| formula | space group | case | method | remark | result |
|---|---|---|---|---|---|
| CH4 dissociation to CH3 + H on Ru(0001) with 6.9 preadsorbed CH3 per nm² | - | lateral cell area: 1.02 nm² | harmonic transition-state theory on RPBE//rev-vdW-DF2 | - | log10 of the backward rate constant in site⁻¹ s⁻¹ at 300 °C and unit coverages 9.1; log₁₀ of the reaction probability per gas-surface collision at 300 °C, without blocking by the layer -13.5 |
| tBuOH adsorbed on amorphous Al2O3 with 7.2 OH per nm² | - | undissociated, 0.90 molecules/nm² | ωB97M-V//r2SCAN+rVV10 | not checked against measurements; one small patch, and a learned potential made the glass; the surface is metastable, as it has a lower form | electronic adsorption energy ΔE_ads, exothermic negative -1.24 eV |
| fluorosilicate glass (SiOF) with 7% F (modelled as Si36F8O68) | - | reaction Si-F + HF → Si-F + HF of one molecule with one Si-F bond, at one 1.58 Å bond picked for a low transition state, with the attacked Si bonded to F at 1.58, O at 1.60, O at 1.61 and O at 1.61 Å, and the leaving F to Si at 1.58 Å, the 2nd of 2 such | PBE0-D3(BJ) on r2SCAN+rVV10 geometries | not checked against measurements; the glass is a bond-switching model | insertion energy of the intact molecule from the gas phase to a site beside the bond in the empty glass -0.35 eV |
| gaseous TiCl | - | name: titanium monochloride | ωB97X-D3(BJ) | - | Hirshfeld charge on Ti 0.31 e; Hirshfeld charge on Cl -0.31 e; net Hirshfeld spin population at the Ti site 2.94; net Hirshfeld spin population at the Cl site 0.06 |
| monoclinic Ga2O3 | - | arsenic replacing oxygen (AsO), oxygen site having 3 gallium neighbours, mean distance 1.91 Å, excess of spin-up over spin-down worth 1 μB at charge +2 and 0 μB at charge +1, charge +1 relaxed to a metastable form | HISS | one charge is never the lowest (negative U); the host also self-traps holes; such values missed their lab check | photon energy of vertical emission on hole capture at charge +1, if radiative 1.58 eV; vertical optical ionization energy, hole to the valence band, initial charge state +2 4.01 eV |
| amorphous Ta2O5 with 4.7 OH per nm² | - | reaction O-H* + SiMe2(NMe2)2 → O-SiMe2(NMe2)* + HNMe2 (SiMe2(NMe2)2 = bis(dimethylamino)dimethylsilane), 1.27 nm² cell | optB88-vdW//r2SCAN+rVV10 | r2SCAN+rVV10 missed its lab check on barriers; a lower path may exist; one patch of a glass that a learned potential made; the saddle may be that of another motion; the slab has a lower form | activation barrier from the adsorbed state 0.41 eV; ΔETS (vs. separated reactants) -1.10 eV |
| oxidative addition reaction IrH(CO)3 + SiH4 → IrH2(SiH3)(CO)3 in the gas phase | - | - | ωB97X-D3(BJ) | - | Hirshfeld charge on Ir in the product -0.02 e |
| Co(CH2CHCH2)* + H* → Co* + CH3CHCH2* on Co/Si-terminated CoSi(100) | - | - | optB88-vdW//rev-vdW-DF2 | this method puts whole depositions too far uphill | reaction energy at infinite separation of the adsorbed species 0.42 eV |
| one Fe atom on a free-standing 1H-MoS2 sheet with an O impurity on one S site of the upper surface | - | landing site when arriving from above | r2SCAN+rVV10 | - | Bader charge of Fe 0.86 e; Fe magnetic moment (Hirshfeld) 2.73 Bohr magnetons; spin moment of the whole cell (N↑ − N↓) 2 Bohr magnetons; minimum Fe–O distance 2.02 angstrom; minimum Fe–S distance 2.16 angstrom; minimum Fe–Mo distance 2.53 angstrom |
| Si(100)-(2×1) with one Cl on each dimer atom and adsorbed SiF2 | - | coverage 0.85 per nm², reacted: SiF2Cl (with Cl from the surface, on Si) | r2SCAN+rVV10 | not checked against measurements; other products may be lower | E_ads for reactive adsorption from the gas phase (negative if exothermic) -1.95 eV |
| wurtzite AlN | No. 186 | technetium replacing aluminum (TcAl), most stable geometry for each charge state | DD-r2SCAN | not checked against measurements | relaxation volume in charge state 0 4.5 Å^3; slope of the defect formation energy versus biaxial strain in the (001) plane (tensile positive) for charge state 0 -182 meV/%; strain derivative of the defect formation energy under uniaxial tension along [100], charge state 0 -65 meV/% |
| cubic CoSi2 | No. 225 | fluorine at an interstitial site (F_{i}) | RPBE + defect scattering theory | not checked against measurements; may not be converged with the cell's size | residual resistivity per atomic percent in the dilute limit 14.7 μΩ cm per at.% |